DFT results

Crystal  Space group  Case  Functional  Remark  Result
cubic CCo2Mo3  P4132, no. 213  -  DFT-r2SCAN  not an altermagnet  spin polarisation of the current along its most favourable direction 0.00 %; maximal altermagnetic spin-splitting energy 0.00 eV; average AM spin splitting 0.000 eV
tetragonal N4Ti4V  I4/m, no. 87  -  DFT-r2SCAN  -  largest atom-resolved magnetic moment 1.22 μB; net magnetization 0.17 T; abs(P(E_F)) 36 %; E(lowest non-FM order) − E(FM) 31 meV per magnetic atom
YZn3GaBi4  I4mm  -  r2SCAN+rVV10  -  crystallographic density D_x 8.76 g/cm3; decomposition energy ΔE_d (compound minus competing phases) 152 meV atom⁻¹; E_coh 2.65 eV per atom; D(E_F) 0.39 per eV per atom
(112)-oriented tetragonal BiO4Pa surface  I41/amd, no. 141  -  DFT-r2SCAN  -  IP 6.19 eV
tetragonal InMnTi2  P4/mmm, no. 123  -  DFT-r2SCAN  -  volume per atom 16.8 Å^3/atom
In2GaTe4Br  C2  -  r2SCAN+rVV10  -  bulk modulus B_0 20 GPa
tetragonal CaO5Sc2Sr  P4/mmm, no. 123  -  DFT-r2SCAN  -  volume per atom 13.7 Å^3/atom
monoclinic CoS4ScV  Cm, no. 8  -  r2SCAN+rVV10  -  ΔH_f -1.30 eV per atom
LaFe4Si2  I4/mcm  -  DFT-r2SCAN  -  ΔH_f -0.27 eV per atom
orthorhombic O6V5  Fddd, no. 70  -  DFT-r2SCAN  -  largest atom-resolved magnetic moment 1.96 μB; net magnetization 0.00 T; abs(P(E_F)) 0.00 %; E(lowest non-FM order) − E(FM) -259 meV per magnetic atom
tetragonal Cu3P2V  P42/mcm, no. 132  -  r2SCAN+rVV10  -  total magnetic moment per atom 0.00 μB per atom
orthorhombic As2CuO2Y3  Pnma, no. 62  -  r2SCAN+rVV10  -  total magnetic moment per atom 0.00 μB per atom
orthorhombic Al2O5V  Cmcm, no. 63  -  r2SCAN+U  -  ΔH_f -3.01 eV per atom
triclinic As14CrCs12I4O4  P1, no. 1  spin-restricted  r2SCAN+rVV10  -  ΔH_f -1.10 eV per atom
monoclinic P4Sb2Zn3  P21, no. 4  -  r2SCAN+rVV10  -  ΔH_f -0.18 eV per atom
tetragonal AgBeLiS4Si  I-4, no. 82  -  r2SCANh  -  calculated direct gap E_g^dir 3.94 eV; calculated SOC-corrected band gap 3.48 eV; crystallographic density D_x 3.16 g/cm3; decomposition energy ΔE_d (compound minus competing phases) -2 meV atom⁻¹
Fe2GeO5  P2/m  (10-1) surface  DFT-r2SCAN  may be polar  surface energy σ 1.25 J/m2
ZrRuSe  F-43m  (110) surface  DFT-r2SCAN  -  work function 3.58 eV
tetragonal FeNdTe3  P4/nmm, no. 129  -  HSE06+D3  4f moments left out  largest atom-resolved magnetic moment 3.43 μB; net magnetization 0.01 T; E(lowest non-FM order) − E(FM) -116 meV per magnetic atom
triclinic Au3F4IrO  P-1, no. 2  -  DFT-r2SCAN  -  crystallographic density D_x 9.21 g/cm3; decomposition energy ΔE_d (compound minus competing phases) 86 meV atom⁻¹; E_coh 3.52 eV per atom; D(E_F) 0.33 per eV per atom
trigonal Sc2SiTe5  P-31m, no. 162  -  r2SCAN+rVV10  -  crystallographic density D_x 5.16 g/cm3; decomposition energy ΔE_d (compound minus competing phases) 61 meV atom⁻¹; E_coh 4.11 eV per atom; D(E_F) 0.27 per eV per atom
InNbTe3  Pnma  -  r2SCAN+rVV10  -  crystallographic density D_x 6.80 g/cm3; decomposition energy ΔE_d (compound minus competing phases) 148 meV atom⁻¹; E_coh 3.74 eV per atom; D(E_F) 0.49 per eV per atom
tetragonal La2S6TiW  P4/mcc, no. 124  -  r2SCAN+rVV10  -  largest atom-resolved magnetic moment 1.27 μB; net magnetization 0.00 T; abs(P(E_F)) 0.00 %
(112)-oriented orthorhombic FeGeNb surface  Pnma, no. 62  -  DFT-r2SCAN  -  work function 4.49 eV